Computed values

1. InAlP2 (space group P-4m2, no. 115), Co at the Al position: DD-RSH-CAM (remark: this charge state isn't settled) nearest-neighbour distance dNN of Co (neighbour: P), charge 0 2.42 Å, off-center distance of the Co dopant, charge state 0 0.02 Å, nearest-neighbour distance dNN of Co (neighbour: P), charge -1 2.43 Å, off-center distance of the Co dopant, charge state -1 0.00 Å
2. CH3CH2OH* → CH2CH2OH* + H* on Ru(0001) at a DMBD precoverage of 1.3 nm⁻², 1.59 nm² cell, dmbd: 2,3-dimethylbutadiene: RPBE//rev-vdW-DF2 (remark: any barrier to entering the layer is left out) apparent activation energy relative to the gas-phase reactant 1.07 eV